Crystal; Space group; Functional; Density [g/cm³]; Energy above competing phases [meV/atom]; Cohesive energy [eV/atom]; observed
orthorhombic IrSbSe; No. 31; r²SCAN; 10.39; 19; 4.59; IrSbSe (pyrite type, P213): density = 11.04 g/cm³ (298 K, ordered, X-ray density)